First-principles data

| Formula | Symmetry | Method | Heat of formation [eV/atom] |
|---|---|---|---|
| RbGeCl3 | R3m | DFT (r2SCAN) | -1.5 |
| MgZnS2 | R3m | DFT (r2SCAN) | -1.3 |
| KPdF3 | Pm-3m, cubic | DFT (r2SCAN) | -2.1 |
| ordered In0.75Ga0.25P | I-42m, tetragonal | DFT (r2SCAN) | -0.4 |